MnIn (P6/mmm); PBEsol; softest optical mode frequency at q = 0 (negative if unstable): 33.05 cm⁻¹
trigonal AsGaInN (#156); PBEsol; calculated E_gap: 0.0 eV
LiTi2C (Cm); r2SCAN; DOS near E_F (about ±0.4 eV): 0.760 states/eV per atom
LiNbPtCd (F-43m), on the lattice of LiNbPtZn; HSE06; calculated E_gap: 1.2 eV
rhombohedral Mo6Ta (#166), ε_biax = -1% in the (0001) plane; EAM (force field); mean atomic volume: 16 Å³ per atom
cubic IrLa2Rh (#225); vdW-DF-cx (remark: doubtful); average electron speed at the Fermi level: 3.444 10⁵ m/s
triclinic C4CdHgN4S3Se (#1); PBEsol; relative permittivity ε_r (electronic contribution, averaged over directions): 3.461; orientationally averaged refractive index in the long-wavelength limit: 1.860
Ba3As2O8 (R-3m); MACE-MPA-0 (machine-learned potential); E_f: -2.4 eV/atom; vs experimental value: formation enthalpy -3421.7 kJ/mol (298.15 K)
MgSnP2 (I-42d), +3.6% uniaxial strain along [110], other dimensions held; HSE06; calculated E_gap: 1.9 eV
Ga3BN2P2 (P-4m2); HISS; calculated E_gap: 1.5 eV
orthorhombic Ge4Pb3Si (#38); MS-PBEl; mean atomic volume: 29 Å³ per atom
Ga2Se3 (Pnma); rVV10 (remark: without LO-TO splitting); highest optical phonon frequency at Γ: 292 cm⁻¹
CaThI2Br4 (C2); rVV10 (remark: doubtful); direction-averaged hole mass m_h (harmonic mean): 1.894 m₀
orthorhombic Cu2GeS2Se2Zn (#42); PET-MAD-S 1.6 (machine-learned potential); E_f: -0.5 eV/atom
trigonal tin carbide (SnC) (#156), ε_biax = +1.6% in the (0001) plane; optB88-vdW (remark: doubtful: the pseudopotential, basis or grid may have caused an error); calculated E_gap: 1.4 eV
tetragonal Ni3PtSi2 (#99); PBEsol; softest optical mode frequency at q = 0 (negative if unstable): 103.2 cm⁻¹; phonon-limited basal-plane resistivity at 300 K: 15.89 μΩ·cm; ρ_ph(300 K) along c: 21.86 μΩ·cm; electron-phonon interaction constant lambda: 0.168; electron MFP at 300 K: 15.52 nm
rhombohedral AlGa2In2P5 (#160); r2SCAN; E_f: -0.5 eV/atom
rhombohedral B5Ga2N6P (#160); r2SCAN; E_f: -0.5 eV/atom
hexagonal CaSnZn (#194); r2SCAN; DOS near E_F (about ±0.2 eV): 0.154 states/eV per atom
rock-salt lead selenide; AM05; calculated E_gap: 0.4 eV; vs experimental value: band gap 0.28 eV (300 K)
triclinic Mo2W (#2), ε_biax = -3% in the (010) plane; PBEsol; mean atomic volume: 15 Å³ per atom
tetragonal Ba2FInO3 (#129), ε_biax = -2% in the (001) plane; HSE06; calculated smallest direct gap: 4.682 eV
tetragonal Al3Ni2 (#139); rev-vdW-DF2; mean atomic volume: 13 Å³ per atom
cubic Al2NY6 (#225); HSE06 (remark: doubtful: the average over energy may be far from the value at the Fermi level itself, and can even change the other way); DOS near E_F (about ±0.2 eV): 0.681 states/eV per atom